DFT results

DFT-r2SCAN run on Mn2As [P4/nmm] finished: net spin moment = 2.49 μ_B/atom
MS1 run on LaMnFePb2 [I-4m2, No. 119] (remark: not the ground state) finished: net spin moment = 1.32 μ_B/atom
r2SCAN+SOC run on FeRh2In [P4/mmm, No. 123] finished: net spin moment = 1.17 μ_B/atom
TASK run on CsScMnCl6 [P312, No. 149] finished: net spin moment = 0.56 μ_B/atom